First-principles data

At the r2SCAN-D4/SMD//B3LYP-D4 level, the aqueous oxidation of the Si-Ge bond of Si(OH)2F-GeH3 (a cluster model of SiGe) by HO2⁻ (3 further explicit waters, etchant at 1 mol/L, multistep oxidation) (remark: this method missed its lab check) shows a relative Gibbs energy of the pre-reactive complex (25 °C, separated reactants as zero) of -26.2 kJ/mol, a G(adduct intermediate) − G(separated reactants) at 25 °C of -30.1 kJ/mol, a Gibbs free energy change from the free reactants to the second transition state (Ge–O bond forms as the Si–Ge and O–O bonds break) at 25 °C of -35.0 kJ/mol and a Gibbs free energy of the product complex relative to the separated reactants at 25 °C of -479.2 kJ/mol. According to r2SCAN-D4/SMD//B3LYP-D4, aqueous Si–H bond cleavage in Si(OH)3-H by H2O with the assistance of NH3 (extra explicit waters: 3, etchant: 1 M, mechanism: associative) (remark: this method missed its lab check) has a relative Gibbs energy of the pre-reactive complex (25 °C, separated reactants as zero) of 7.3 kJ/mol, a Gibbs free energy of the first transition state (Si-O bond formation and H transfer) relative to the separated reactants at 25 °C of 42.0 kJ/mol, a Gibbs free energy of the first intermediate (adduct) relative to the separated reactants at 25 °C of 36.2 kJ/mol, a ΔG of TS2 vs. separated reactants (Si–H cleavage, 25 °C) of 63.0 kJ/mol, a free energy of intermediate 2, with the bond cleaved and a new group on the centre, relative to the isolated reactants at 25 °C of 25.4 kJ/mol and a free energy of the H-transfer transition state TS3 relative to the isolated reactants at 25 °C of 24.0 kJ/mol. At the LC-ωPBE-D3(BJ)/SMD//B3LYP-D4 level, aqueous etching of the B–O linkage of the cluster B(OH)F-OSi(OH)3, modelling borosilicate glass, by HF in combination with H3PO4 (explicit solvation by 3 extra waters, 1 molar etchant in preassociated form, associative channel) (remark: this method missed its lab check) shows a relative Gibbs energy of the pre-reactive complex (25 °C, separated reactants as zero) of 19.1 kJ/mol, a Gibbs free energy of the first transition state (B-F bond formation and H transfer) relative to the separated reactants at 25 °C of 37.3 kJ/mol, a Gibbs free energy of the first intermediate (adduct) relative to the separated reactants at 25 °C of -7.1 kJ/mol, a free energy of the second transition state (2 hydrogen transfers) with respect to the isolated reactants at 25 °C of 6.7 kJ/mol, a relative free energy at 25 °C of the adduct formed as the second intermediate, with the sum of the isolated reactants set to zero of -21.3 kJ/mol and a Gibbs free energy of the product complex relative to the separated reactants at 25 °C of -17.5 kJ/mol. At the ωB97M-V/C-PCM//B3LYP-D4 level, the oxidation by aqueous H2SO5 of the Si–Si bond in silicon modeled as a SiF3–SiH3 cluster (3 extra explicit H2O, preassociated etchant at 1 mol/L, multistep oxidation) (remark: this method missed its lab check) shows a relative Gibbs energy of the pre-reactive complex (25 °C, separated reactants as zero) of 27.6 kJ/mol, a G(adduct intermediate) − G(separated reactants) at 25 °C of 82.5 kJ/mol, a G_rel of TS2 (Si–O formation + Si–Si scission + O–O scission + H transfer, 25 °C, zero at isolated reactants) of 88.7 kJ/mol and a Gibbs free energy of the product complex relative to the separated reactants at 25 °C of -512.6 kJ/mol. According to r2SCAN-D4/SMD//B3LYP-D4, HF attack on an In(NH2)2(NH3)-NHIn(NH2)2(NH3) cluster representing InN with In–N bond rupture in aqueous medium (microsolvated by 3 extra waters, 1 mol/L etchant, metal binds the entering ligand first) (remark: this method missed its lab check; includes the metal's uptake of water; the metal may hold too few waters; forms with a further bridge, which can be much lower, were left out) has a relative Gibbs energy of the pre-reactive complex (25 °C, separated reactants as zero) of -246.6 kJ/mol, a ΔG‡(TS1) vs. separated reactants (In–F formation, 25 °C) of -231.4 kJ/mol, an intermediate free energy referenced to the free reactants (bond not yet broken, entering group other than water bonded to the metal, 25 °C) of -254.5 kJ/mol, a ΔG of TS2 vs. separated reactants (In–N cleavage, 25 °C) of -200.8 kJ/mol and a Gibbs free energy of the product complex relative to the separated reactants at 25 °C of -226.8 kJ/mol. According to ωB97M-V/C-PCM//B3LYP-D4, hydrolytic cleavage of the silicon–oxygen bond of the SiO2 model compound Si(OSiH3)(OH)2-OSiH3 by H3O⁺ in aqueous acid (extra explicit waters: 4, etchant: 1 M, mechanism: associative) (remark: this method missed its lab check; probably too high, as the hydronium must stay beside the bond) has a relative Gibbs energy of the pre-reactive complex (25 °C, separated reactants as zero) of 27.3 kJ/mol, a Gibbs free energy of the first intermediate (adduct) relative to the separated reactants at 25 °C of 79.1 kJ/mol, a relative free energy at 25 °C of the adduct formed as the second intermediate, with the sum of the isolated reactants set to zero of 78.3 kJ/mol, a relative free energy ΔG of the adduct INT3 at 25 °C with the separated reactants as reference of 82.4 kJ/mol and a Gibbs free energy of the product complex relative to the separated reactants at 25 °C of 53.5 kJ/mol. According to ωB97M-V/SMD//B3LYP-D4, wet-etch hydrolysis of the Si-O bond of Si(CH2SiH3)(OH)2-OSiH3 by water with H3PO4 as helper (cluster stand-in for a low-k film or silane monolayer) (extra explicit waters: 3, etchant: 1 M, mechanism: associative) (remark: this method missed its lab check) has a relative Gibbs energy of the pre-reactive complex (25 °C, separated reactants as zero) of 17.8 kJ/mol, a G(adduct intermediate) − G(separated reactants) at 25 °C of 95.1 kJ/mol and a Gibbs free energy of the product complex relative to the separated reactants at 25 °C of 25.9 kJ/mol. At the r2SCAN-D4/SMD//B3LYP-D4 level, the aqueous cleavage of the Si-O bond of Si(OH)3-OB(OH)3⁻ (a cluster model of borosilicate glass) by HF2⁻ with NH4⁺ (3 further explicit waters, etchant at 1 mol/L, its parts already together, associative path) (remark: this method missed its lab check) shows a relative Gibbs energy of the pre-reactive complex (25 °C, separated reactants as zero) of -11.8 kJ/mol, a ΔG‡(TS1) vs. separated reactants (Si–F formation, 25 °C) of 35.2 kJ/mol, a Gibbs free energy of the first intermediate (adduct) relative to the separated reactants at 25 °C of 19.1 kJ/mol, a free energy of the hydrogen-transfer transition state TS2 with respect to the isolated reactants at 25 °C of 31.7 kJ/mol, a relative free energy at 25 °C of the adduct formed as the second intermediate, with the sum of the isolated reactants set to zero of 8.9 kJ/mol and a Gibbs free energy of the product complex relative to the separated reactants at 25 °C of -15.6 kJ/mol. At the ωB97M-V/SMD//B3LYP-D4 level, the aqueous cleavage of the Si-O bond of Si-OH at a corner of the cube Si8O12, whose other corners bear H (a cluster model of SiO2) by acid hydrolysis with H3O⁺ (extra explicit waters: 3, etchant: 1 M, mechanism: associative) (remark: this method missed its lab check; probably too high, as the hydronium must stay beside the bond) shows a relative Gibbs energy of the pre-reactive complex (25 °C, separated reactants as zero) of 38.0 kJ/mol, a first transition-state Gibbs energy referenced to infinitely separated reactants (silicon–oxygen bond formation and 2 hydrogen transfers, 25 °C) of 87.5 kJ/mol, a G(adduct intermediate) − G(separated reactants) at 25 °C of 83.3 kJ/mol, a free energy of the second transition state (Si–O bond breaking and 2 hydrogen transfers) with respect to the isolated reactants at 25 °C of 91.7 kJ/mol and a Gibbs free energy of the product complex relative to the separated reactants at 25 °C of 36.7 kJ/mol. At the PBE0-D3(BJ)/SMD//B3LYP-D4 level, hydrolysis of the Si–N bond in the silicon nitride cluster model Si(NH2)3-NH2 by water in aqueous solution (associative mechanism, in pure water, 2 extra water molecules treated explicitly) (remark: this method missed its lab check) shows a relative Gibbs energy of the pre-reactive complex (25 °C, separated reactants as zero) of 5.9 kJ/mol, a ΔG‡(TS1) vs. separated reactants (Si–O formation, 25 °C) of 76.8 kJ/mol, a G(adduct intermediate) − G(separated reactants) at 25 °C of -8.8 kJ/mol, a ΔG of TS2 vs. separated reactants (Si–N cleavage, 25 °C) of -4.1 kJ/mol and a Gibbs free energy of the product complex relative to the separated reactants at 25 °C of -47.6 kJ/mol. According to ωB97M-V/C-PCM//B3LYP-D4, the aqueous cleavage of the Ge-O bond of Ge(GeH3)(OH)2-OGeH3 (a cluster model of germanium's native oxide) by H2O2 (keeping its O-O bond) (extra explicit waters: 3, etchant: 1 M, mechanism: associative) (remark: this method missed its lab check) has a relative Gibbs energy of the pre-reactive complex (25 °C, separated reactants as zero) of 19.1 kJ/mol, a Gibbs free energy of the first intermediate (adduct) relative to the separated reactants at 25 °C of 76.3 kJ/mol, a relative free energy at 25 °C of the adduct formed as the second intermediate, with the sum of the isolated reactants set to zero of 37.0 kJ/mol and a Gibbs free energy of the product complex relative to the separated reactants at 25 °C of 29.4 kJ/mol. According to ωB97M-V/C-PCM//B3LYP-D4, the aqueous cleavage of the Ga-O bond of GaCl2(H2O)-OGa(OH)2(H2O) (a cluster model of Ga2O3) by H2O2 (keeping its O-O bond) (3 further explicit waters, etchant at 1 mol/L, a path on which the metal first binds the new group) (remark: this method missed its lab check; includes the metal's uptake of water; the metal may hold too few waters; forms with a further bridge, which can be much lower, were left out) has a relative Gibbs energy of the pre-reactive complex (25 °C, separated reactants as zero) of -8.6 kJ/mol, a Gibbs free energy of the first transition state (Ga-O bond formation and H transfer) relative to the separated reactants at 25 °C of 2.1 kJ/mol, an intermediate free energy referenced to the free reactants (bond not yet broken, entering group other than water bonded to the metal, 25 °C) of -7.9 kJ/mol, a ΔG of TS2 vs. separated reactants (Ga–O cleavage, 25 °C) of 18.0 kJ/mol and a Gibbs free energy of the product complex relative to the separated reactants at 25 °C of 6.8 kJ/mol. According to PBE0-D3(BJ)/SMD//B3LYP-D4, hydrolytic cleavage of the hafnium–oxygen bond of the HfO2 model compound Hf(OH)3-OHf(OH)3 by H3O⁺ in aqueous acid (reactants plus 2 explicit H2O, etchant conc. 1 M, hydrolysis route) (remark: this method missed its lab check; includes the metal's uptake of water; the metal may hold too few waters; forms with a further bridge, which can be much lower, were left out) has a relative Gibbs energy of the pre-reactive complex (25 °C, separated reactants as zero) of -89.4 kJ/mol, a Gibbs free energy of activation for Hf–O bond cleavage at 25 °C relative to the separated reactants of -40.3 kJ/mol and a Gibbs free energy of the product complex relative to the separated reactants at 25 °C of -54.9 kJ/mol. At the PBE0-D3(BJ)/SMD//B3LYP-D4 level, the aqueous cleavage of the Si-Si bond of SiF-Si at a corner of a ten-atom cage cut from silicon and capped with H, as on a (111) face (a cluster model of silicon) by F⁻ with NH4⁺ (3 further explicit waters, etchant at 1 mol/L, its parts already together, associative path) (remark: this method missed its lab check) shows a relative Gibbs energy of the pre-reactive complex (25 °C, separated reactants as zero) of 27.0 kJ/mol, a ΔG‡(TS1) vs. separated reactants (Si–F formation, 25 °C) of 39.6 kJ/mol, a Gibbs free energy of the first intermediate (adduct) relative to the separated reactants at 25 °C of 30.5 kJ/mol, a Gibbs energy of the second transition state relative to the separated reactants (Si-O forms and Si-Si breaks, 25 °C) of 94.1 kJ/mol, a free energy of intermediate 2, with the bond cleaved and a new group on the centre, relative to the isolated reactants at 25 °C of 85.1 kJ/mol and a free energy of the H-transfer transition state TS3 relative to the isolated reactants at 25 °C of 82.5 kJ/mol. According to LC-ωPBE-D3(BJ)/SMD//B3LYP-D4, neutral aqueous hydrolysis of Zr(OH)3–OZr(OH)3 (a cluster mimicking ZrO2) at the Zr–O bond (hydrolysis in pure H₂O, 3 explicit waters in addition to the reactants) (remark: this method missed its lab check; includes the metal's uptake of water; the metal may hold too few waters; forms with a further bridge, which can be much lower, were left out) has a relative Gibbs energy of the pre-reactive complex (25 °C, separated reactants as zero) of -84.5 kJ/mol, a Gibbs free energy of activation for Zr–O bond cleavage at 25 °C relative to the separated reactants of -33.0 kJ/mol and a Gibbs free energy of the product complex relative to the separated reactants at 25 °C of -44.2 kJ/mol. At the LC-ωPBE-D3(BJ)/SMD//B3LYP-D4 level, HCl attack on a Ti(OH)3-OTi(OH)3 cluster representing TiO2 with Ti–O bond rupture in aqueous medium (via initial addition of the incoming ligand to the metal, 1 M etchant as a preformed complex, 3 added explicit waters) (remark: this method missed its lab check; includes the metal's uptake of water; the metal may hold too few waters; forms with a further bridge, which can be much lower, were left out) shows a relative Gibbs energy of the pre-reactive complex (25 °C, separated reactants as zero) of -31.7 kJ/mol, a ΔG‡(TS1) vs. separated reactants (Ti–Cl formation, 25 °C) of -14.6 kJ/mol, an intermediate free energy referenced to the free reactants (bond not yet broken, entering group other than water bonded to the metal, 25 °C) of -22.3 kJ/mol, a ΔG of TS2 vs. separated reactants (Ti–O cleavage, 25 °C) of 7.5 kJ/mol and a Gibbs free energy of the product complex relative to the separated reactants at 25 °C of -0.8 kJ/mol. According to PBE0-D3(BJ)/SMD//B3LYP-D4, the aqueous oxidation of the Si-H bond of Si(OSiH3)(SiH3)2-H (a cluster model of silicon's native oxide) by peracetic acid with HF (3 extra explicit H2O, preassociated etchant at 1 mol/L, multistep oxidation) (remark: this method missed its lab check) has a relative Gibbs energy of the pre-reactive complex (25 °C, separated reactants as zero) of 28.4 kJ/mol, a first transition-state Gibbs energy referenced to infinitely separated reactants (silicon–oxygen bond formation and 3 hydrogen transfers, 25 °C) of 76.3 kJ/mol, a G(adduct intermediate) − G(separated reactants) at 25 °C of 68.6 kJ/mol, a free-energy barrier height of TS2 vs. free reactants (H–O made, Si–H and O–O broken, 3 H transferred), 25 °C of 93.5 kJ/mol and a Gibbs free energy of the product complex relative to the separated reactants at 25 °C of -421.2 kJ/mol. According to r2SCAN-D4/SMD//B3LYP-D4, the aqueous cleavage of the Si-N bond of Si(OSi(OH)3)(OH)2-NHSiH3 (a cluster model of nitride with silica on it) by HF (extra explicit waters: 3, etchant: 1 M, mechanism: associative) (remark: this method missed its lab check) has a relative Gibbs energy of the pre-reactive complex (25 °C, separated reactants as zero) of 9.1 kJ/mol. According to PBE0-D3(BJ)/SMD//B3LYP-D4, neutral aqueous hydrolysis of WO2(OH)–OWO2OH (a cluster mimicking WO3) at the W–O bond (hydrolysis in pure H₂O, 3 explicit waters in addition to the reactants) (remark: this method missed its lab check; includes the metal's uptake of water; the metal may hold too few waters; forms with a further bridge, which can be much lower, were left out) has a relative Gibbs energy of the pre-reactive complex (25 °C, separated reactants as zero) of -29.0 kJ/mol, a Gibbs free energy of activation for W–O bond cleavage at 25 °C relative to the separated reactants of -3.1 kJ/mol and a Gibbs free energy of the product complex relative to the separated reactants at 25 °C of -3.0 kJ/mol. At the ωB97M-V/C-PCM//B3LYP-D4 level, hydrolytic cleavage of the germanium–oxygen bond of the GeO2 model compound Ge(OH)3-OGe(OH)3 by H3O⁺ in aqueous acid (+1 explicit H2O, [etchant] = 1 M, associative route) (remark: this method missed its lab check; with so few waters the separated reactants lie too high, so the etchant seems too reactive) shows a relative Gibbs energy of the pre-reactive complex (25 °C, separated reactants as zero) of 30.3 kJ/mol, a ΔG‡(TS1) vs. separated reactants (Ge–O formation, 25 °C) of 24.8 kJ/mol, a Gibbs free energy of the first intermediate (adduct) relative to the separated reactants at 25 °C of 25.0 kJ/mol, a free energy of the hydrogen-transfer transition state TS2 with respect to the isolated reactants at 25 °C of 42.4 kJ/mol, a relative free energy at 25 °C of the adduct formed as the second intermediate, with the sum of the isolated reactants set to zero of 34.6 kJ/mol and a TS3 free energy vs. free reactants (H transfer with Ge-O bond rupture, 25 °C) of 49.1 kJ/mol. At the PBE0-D3(BJ)/SMD//B3LYP-D4 level, HF attack on a SiF3-OSi(OH)3 cluster representing SiO2 with Si–O bond rupture in aqueous medium (no extra explicit H2O, [etchant] = 1 M, associative mechanism) (remark: this method missed its lab check) shows a relative Gibbs energy of the pre-reactive complex (25 °C, separated reactants as zero) of 7.4 kJ/mol, a Gibbs free energy of the first transition state (Si-F bond formation and H transfer) relative to the separated reactants at 25 °C of 101.2 kJ/mol, a G(adduct intermediate) − G(separated reactants) at 25 °C of 20.6 kJ/mol and a Gibbs free energy of the product complex relative to the separated reactants at 25 °C of 21.2 kJ/mol. At the r2SCAN-D4/SMD//B3LYP-D4 level, reaction of Sn(OH)3-OSn(OH)2CH3 with OH⁻ in water breaking the Sn-O bond (cluster model of a tin-oxo resist) (reactants plus 3 explicit H2O, etchant conc. 1 M, hydrolysis route) (remark: this method missed its lab check; includes the metal's uptake of water; the metal may hold too few waters; forms with a further bridge, which can be much lower, were left out) shows a relative Gibbs energy of the pre-reactive complex (25 °C, separated reactants as zero) of -105.5 kJ/mol, a Gibbs free energy of activation for Sn–O bond cleavage at 25 °C relative to the separated reactants of -70.5 kJ/mol and a Gibbs free energy of the product complex relative to the separated reactants at 25 °C of -87.6 kJ/mol. At the LC-ωPBE-D3(BJ)/SMD//B3LYP-D4 level, the aqueous oxidation of the Ge-H bond of GeH(SiH3)2-H (a cluster model of SiGe) by H2SO5 (3 further explicit waters, etchant at 1 mol/L, its parts already together, one-step oxidation) (remark: this method missed its lab check) shows a relative Gibbs energy of the pre-reactive complex (25 °C, separated reactants as zero) of 31.6 kJ/mol, a Gibbs energy of the transition state relative to the separated reactants (Ge-O forms, H-O forms, Ge-H breaks, O-O breaks and H transfer, 25 °C) of 146.1 kJ/mol and a Gibbs free energy of the product complex relative to the separated reactants at 25 °C of -358.7 kJ/mol. At the LC-ωPBE-D3(BJ)/SMD//B3LYP-D4 level, B–N bond rupture of B(NH2)2–NHB(NH2)2, a boron nitride cluster model, by water-solvated F⁻ (extra explicit waters: 3, etchant: 1 M, mechanism: associative) (remark: this method missed its lab check) shows a relative Gibbs energy of the pre-reactive complex (25 °C, separated reactants as zero) of 37.3 kJ/mol, a ΔG‡(TS1) vs. separated reactants (B–F formation, 25 °C) of 105.8 kJ/mol, a Gibbs free energy of the first intermediate (adduct) relative to the separated reactants at 25 °C of 86.4 kJ/mol, a free energy of the hydrogen-transfer transition state TS2 with respect to the isolated reactants at 25 °C of 102.2 kJ/mol, a relative free energy at 25 °C of the adduct formed as the second intermediate, with the sum of the isolated reactants set to zero of 103.8 kJ/mol and a ΔG(TS3, B–N cleavage) vs. separated reactants at 25 °C of 127.2 kJ/mol. At the r2SCAN-D4/SMD//B3LYP-D4 level, the aqueous oxidation of the Si-H bond of Si(SiH3)2F-H (a cluster model of silicon) by ClO⁻ (3 further explicit waters, etchant at 1 mol/L, multistep oxidation) (remark: this method missed its lab check) shows a relative Gibbs energy of the pre-reactive complex (25 °C, separated reactants as zero) of 22.3 kJ/mol, a G(adduct intermediate) − G(separated reactants) at 25 °C of -2.8 kJ/mol, a free-energy barrier height of TS2 vs. free reactants (H–O made, Si–H and O–Cl broken), 25 °C of 11.4 kJ/mol and a Gibbs free energy of the product complex relative to the separated reactants at 25 °C of -393.4 kJ/mol. According to ωB97M-V/SMD//B3LYP-D4, aqueous-phase rupture of the Hf–N linkage in Hf(OH)3-NH2, a molecular model of surface-oxidised hafnium nitride, by H2O2 whose O–O bond stays unbroken (microsolvated by 3 extra waters, 1 mol/L etchant, metal binds the entering ligand first) (remark: this method missed its lab check; includes the metal's uptake of water; the metal may hold too few waters) has a relative Gibbs energy of the pre-reactive complex (25 °C, separated reactants as zero) of -123.5 kJ/mol, a ΔG‡(TS1) vs. separated reactants (Hf–O formation, 25 °C) of -88.7 kJ/mol, a G(first intermediate) − G(separated reactants) at 25 °C (intermediate with the bond intact and a new non-water group on the metal) of -107.9 kJ/mol, a free energy of the second transition state (2 hydrogen transfers) with respect to the isolated reactants at 25 °C of -83.1 kJ/mol, a Gibbs free energy change at 25 °C from the separated reactants to the second intermediate, with the bond intact and a new non-water ligand on the metal center of -125.7 kJ/mol and a ΔG(TS3, 2 H transfers) vs. separated reactants at 25 °C of -105.5 kJ/mol. At the ωB97M-V/SMD//B3LYP-D4 level, NH3-facilitated water attack on cluster-modeled SiGe (GeH(SiH3)(OH)-SiH3) with Ge-Si bond rupture in an aqueous medium (extra explicit waters: 3, etchant: 1 M, mechanism: associative) (remark: this method missed its lab check) shows a relative Gibbs energy of the pre-reactive complex (25 °C, separated reactants as zero) of 20.5 kJ/mol, a Gibbs free energy of the first intermediate (adduct) relative to the separated reactants at 25 °C of 55.8 kJ/mol, a ΔG of TS2 vs. separated reactants (Ge–Si cleavage, 25 °C) of 122.8 kJ/mol, a free energy of intermediate 2, with the bond cleaved and a new group on the centre, relative to the isolated reactants at 25 °C of 113.2 kJ/mol, a free energy of the H-transfer transition state TS3 relative to the isolated reactants at 25 °C of 124.5 kJ/mol and a Gibbs free energy of the product complex relative to the separated reactants at 25 °C of 1.0 kJ/mol. According to r2SCAN-D4/SMD//B3LYP-D4, the aqueous cleavage of the Si-N bond of Si(OSiH3)(NH2)2-NHSiH3 (a cluster model of silicon oxynitride) by H2F3⁻ (3 further explicit waters, etchant at 1 mol/L, associative path) (remark: this method missed its lab check) has a relative Gibbs energy of the pre-reactive complex (25 °C, separated reactants as zero) of 7.3 kJ/mol, a ΔG‡(TS1) vs. separated reactants (Si–F formation, 25 °C) of 22.4 kJ/mol, a Gibbs free energy of the first intermediate (adduct) relative to the separated reactants at 25 °C of -44.8 kJ/mol, a free energy of the hydrogen-transfer transition state TS2 with respect to the isolated reactants at 25 °C of -38.9 kJ/mol, a relative free energy at 25 °C of the adduct formed as the second intermediate, with the sum of the isolated reactants set to zero of -55.7 kJ/mol and a ΔG(TS3, Si–F formation) vs. separated reactants at 25 °C of -18.6 kJ/mol. According to ωB97M-V/C-PCM//B3LYP-D4, Ge-H bond oxidation by H2O2 in water (SiGe cluster model Ge(SiH3)(OH)2-H) (reactants plus 3 explicit H2O, etchant conc. 1 M, multistep oxidative route) (remark: this method missed its lab check) has a relative Gibbs energy of the pre-reactive complex (25 °C, separated reactants as zero) of 15.6 kJ/mol, a G(adduct intermediate) − G(separated reactants) at 25 °C of 87.1 kJ/mol, a Gibbs free energy change from the free reactants to the second transition state (H–O bond forms as the Ge–H and O–O bonds break) at 25 °C of 147.3 kJ/mol and a Gibbs free energy of the product complex relative to the separated reactants at 25 °C of -368.7 kJ/mol. According to LC-ωPBE-D3(BJ)/SMD//B3LYP-D4, the reaction of aqueous F⁻ and NH4⁺ with Si(SiH3)F2-H that breaks its Si-H bond (a cluster representing silicon) (explicit solvation by 3 extra waters, 1 molar etchant in preassociated form, associative channel) (remark: this method missed its lab check) has a relative Gibbs energy of the pre-reactive complex (25 °C, separated reactants as zero) of 28.4 kJ/mol, a Gibbs energy of the first transition state relative to the separated reactants (Si-F forms and Si-O forms, 25 °C) of 58.4 kJ/mol, a G(adduct intermediate) − G(separated reactants) at 25 °C of 17.5 kJ/mol, a Gibbs free energy of TS2 (Si–H cleavage and 3 H transfers) relative to the separated reactants at 25 °C of 71.5 kJ/mol and a Gibbs free energy of the product complex relative to the separated reactants at 25 °C of -101.7 kJ/mol. At the LC-ωPBE-D3(BJ)/SMD//B3LYP-D4 level, OH⁻ attack in aqueous solution that breaks the Si–Si bond of Si(OH)-Si at a (111)-type corner of a ten-atom silicon cage passivated with hydrogen (extra explicit waters: 3, etchant: 1 M, mechanism: associative) (remark: this method missed its lab check) shows a relative Gibbs energy of the pre-reactive complex (25 °C, separated reactants as zero) of -14.7 kJ/mol, a Gibbs free energy of the first transition state (Si-O bond formation and H transfer) relative to the separated reactants at 25 °C of 48.4 kJ/mol, a G(adduct intermediate) − G(separated reactants) at 25 °C of 22.9 kJ/mol, a Gibbs energy ΔG of the second TS (silicon–silicon bond cleavage and hydrogen transfer) relative to the separate reactants at 25 °C of 47.2 kJ/mol and a Gibbs free energy of the product complex relative to the separated reactants at 25 °C of -63.6 kJ/mol. According to ωB97M-V/C-PCM//B3LYP-D4, Ge-O bond breaking by HF(aq) plus H3O⁺(aq) in SiGe modeled as a GeH(SiH3)2-OH cluster (explicit solvation by 3 extra waters, 1 molar etchant in preassociated form, associative channel) (remark: this method missed its lab check; a structure keeps a stray imaginary mode) has a relative Gibbs energy of the pre-reactive complex (25 °C, separated reactants as zero) of 3.5 kJ/mol.